{"formula": "MgPt₄Ni₄", "sg": "I4/mmm, tetragonal", "xc": "MACE-MPA-0 (machine-learned potential)", "shear modulus (Hill average) [GPa]": 80.77, "Young's modulus (Hill average) [GPa]": 211.6, "elastic constant C11 [GPa]": 283.4, "elastic constant C12 [GPa]": 107.0, "elastic constant C13 [GPa]": 156.1, "elastic constant C33 [GPa]": 268.6}
{"formula": "Ti₂Co₃Al", "sg": "Cmmm, orthorhombic", "xc": "PET-OMat-S (machine-learned potential)", "shear modulus (Hill average) [GPa]": 78.66, "Young's modulus (Hill average) [GPa]": 203.2, "Poisson's ratio (Hill average)": 0.292, "longitudinal speed of sound in a polycrystal [km/s]": 6.414, "transverse speed of sound in a polycrystal [km/s]": 3.477, "elastic Debye temperature [K]": 494.6}
{"formula": "In₂AlAs₂Sb", "sg": "I-4m2, tetragonal", "xc": "PBEsol", "shear modulus (Hill average) [GPa]": 26.11, "Young's modulus (Hill average) [GPa]": 67.60, "elastic constant C11 [GPa]": 96.43, "elastic constant C12 [GPa]": 27.92, "elastic constant C13 [GPa]": 42.73, "elastic constant C33 [GPa]": 74.06}
{"formula": "Sr₂PdO₄", "sg": "Pbam, orthorhombic", "xc": "MACE-MPA-0+D3(BJ) (machine-learned potential)", "shear modulus (Hill average) [GPa]": 43.69, "Young's modulus (Hill average) [GPa]": 113.7, "Poisson's ratio (Hill average)": 0.301, "longitudinal speed of sound in a polycrystal [km/s]": 5.139, "transverse speed of sound in a polycrystal [km/s]": 2.743, "elastic Debye temperature [K]": 377.4}
{"formula": "Mo₂InGaO₈", "sg": "C2, monoclinic", "xc": "MACE-MPA-0 (machine-learned potential)", "shear modulus (Hill average) [GPa]": 53.89, "Young's modulus (Hill average) [GPa]": 134.3, "highest zone-centre vibration of the computed cell [cm⁻¹]": 797.2, "Poisson's ratio (Hill average)": 0.246, "longitudinal speed of sound in a polycrystal [km/s]": 5.218, "transverse speed of sound in a polycrystal [km/s]": 3.029}
{"formula": "Ti2NiAl3", "sg": "P63/mmc", "xc": "SevenNet-0 (machine-learned potential)", "shear modulus (Hill average) [GPa]": 58.45, "Young's modulus (Hill average) [GPa]": 154.2, "elastic constant C11 [GPa]": 221.5, "elastic constant C12 [GPa]": 106.2, "elastic constant C13 [GPa]": 100.5, "elastic constant C33 [GPa]": 219.0}
{"formula": "K₄NaAt₅", "sg": "R-3m, rhombohedral", "xc": "PET-MAD-S 1.6 (machine-learned potential)", "shear modulus (Hill average) [GPa]": 3.52, "Young's modulus (Hill average) [GPa]": 9.50, "elastic constant C11 [GPa]": 15.00, "elastic constant C12 [GPa]": 6.92, "elastic constant C13 [GPa]": 9.55, "elastic constant C33 [GPa]": 13.73}
{"formula": "LiAg2Cl3", "sg": "I4/mmm", "xc": "PET-OMat-S+D3(BJ) (machine-learned potential)", "shear modulus (Hill average) [GPa]": 8.96, "Young's modulus (Hill average) [GPa]": 25.18, "Poisson's ratio (Hill average)": 0.405, "longitudinal speed of sound in a polycrystal [km/s]": 3.487, "transverse speed of sound in a polycrystal [km/s]": 1.395, "elastic Debye temperature [K]": 174.0}